GGA-PBEsol gives rhombohedral ordered CdS0.6Te0.4 (11-20) in R3m, rhombohedral (8.6 Å thick film) an ionization potential of 5.56 eV.
HISS predicts that a neutral B_i center in cubic Ti3TaSr4O12 in Im-3m, cubic (calculated in a cell of 40 atoms) has a density of states within about 0.4 eV of the Fermi level of 0.191 states/eV per atom.
mBEEF gives trigonal ULi2N2 (11-20) in P-3m1, trigonal (6.9 Å thick film) a density of states within about 0.2 eV of the Fermi level of 0.428 states/eV per atom, a spin polarisation near the Fermi level of 98.57 % and a largest spin moment on one atom of 1.929 μB.
r2SCAN-L predicts that a neutral N_i center in rhombohedral Nb3TiC3 in R3m, rhombohedral (calculated in a cell of 28 atoms) has a density of states within about 0.4 eV of the Fermi level of 0.351 states/eV per atom.
SevenNet-l3i5 (machine-learned potential) gives ε-Al8Fe5 a formation energy of -0.34 eV per atom.
r²SCAN gives monoclinic Ti3C2O in C2/m, monoclinic a lattice constant a of 5.275 Å, a lattice constant b of 9.125 Å, a lattice constant c of 5.298 Å, a density of 5.073 g/cm³, a mean distance to the nearest neighbour of 2.116 Å and a β of the conventional cell of 109.5 °.
LDA predicts that a neutral Cd-on-Te antisite (next to 2 Cd and 2 Zn) in Cd4ZnSeTe4 in I-4m2 (30-atom cell, from the pure elements) (remark: doubtful: it includes the strain energy of another functional's geometry) has a formation energy of 3.17 eV.
GGA-PBEsol gives an Ag_Cu center in tetragonal CuBa2HgO4 in P4/mmm, tetragonal (site fraction 1/4) a substitution energy of 1.26 eV.
GGA-PBEsol predicts that the (100) surface of LaAuAl in Imm2 (6.9 Å film) has a density of states within about 0.2 eV of the Fermi level of 0.771 states/eV per atom.
GGA-PBEsol predicts that hexagonal Co2Sc (10-10) in P63/mmc, hexagonal (8.2 Å thick film) has a density of states within about 0.2 eV of the Fermi level of 1.375 states/eV per atom, a spin polarisation near the Fermi level of -54.72 % and a largest spin moment on one atom of 1.249 μB.
r²SCAN gives a neutral V_In center (site 3 of 4) in monoclinic AlGaIn2Sb4 in Pm, monoclinic (calculated in a cell of 32 atoms) a mean outward shift of the defect site's first shell of neighbours of -0.274 Å and a largest shift of a host atom of 0.365 Å.
HSE predicts that hexagonal Ag3Au2La3 (10-10) in P-62m, hexagonal (6.4 Å thick film) (remark: doubtful) has a density of states within about 0.2 eV of the Fermi level of 0.552 states/eV per atom.
r²SCAN gives orthorhombic CrV (110) in Imma, orthorhombic (7.0 Å thick film) a mean distance to the nearest neighbour of 2.327 Å, a distance between the film's outermost nuclei of 5.611 Å and a shortest distance between two atoms of 2.266 Å.
r²SCAN gives rhombohedral CoLa2Sr2Te2O12 in R-3, rhombohedral a formation energy of -2.42 eV per atom.
r2SCAN+rVV10 gives a neutral N vacancy (next to 1 B) in Al3BN2P2 in P3m1 (32-atom cell) a density of states within about 0.4 eV of the Fermi level of 0.134 states/eV per atom.
r2SCAN+D3(BJ) predicts that monoclinic AgAu2Te4 in C2/c, monoclinic has a density of states within about 0.4 eV of the Fermi level of 0.388 states/eV per atom.
r2SCAN+rVV10 predicts that monoclinic CoNb2Si2 in C2/m, monoclinic has a density of states within about 0.4 eV of the Fermi level of 0.518 states/eV per atom.
HISS predicts that an In_Hf center in cotunnite hafnia (site fraction 1/8) has a calculated widest gap near the Fermi level of 3.056 eV, a calculated gap between filled and empty levels of 2.407 eV, a net spin moment of the cell of 1 μB and a largest spin moment on one atom of 0.753 μB. When undoped HfO2 (phase not stated) is measured, the band gap is 5.8 eV.
HSE predicts that monoclinic In2Cu3Pd4 (001) in C2/m, monoclinic (15.9 Å thick film) has a work function of 4.26 eV.
r²SCAN predicts that a neutral As vacancy (site 6 of 8) in In3Ga5As8 in R3m (48-atom cell) (remark: doubtful: the cells may differ in a second way, such as a distortion that only some of them made, so their differences needn't come from the stated change) has a mean outward shift of the defect site's first shell of neighbours of -0.098 Å and a largest shift of a host atom of 0.659 Å.
HSE predicts that tetragonal AlAg4 (110) in I4/m, tetragonal (9.0 Å thick film) (remark: doubtful) has a work function of 3.95 eV.
PBEsol+DMFT predicts that As substituting for Si in Fe6CSi2 in P-62m (1 in 6) has a largest lasting moment of a d shell in the paramagnet of 1.484 μB and a largest instantaneous moment of a d shell of 2.120 μB.
r²SCAN predicts that a Zr_W center (site 2 of 3) in trigonal CrMoW3N5 in P3m1, trigonal (site fraction 1/12) (remark: doubtful) has a substitution energy of -3.79 eV.
GGA-PBEsol predicts that a Cu_Pd center in tetragonal RuPdCaGe2 in I-4m2, tetragonal (site fraction 1/5) has a density of states within about 0.4 eV of the Fermi level of 0.452 states/eV per atom.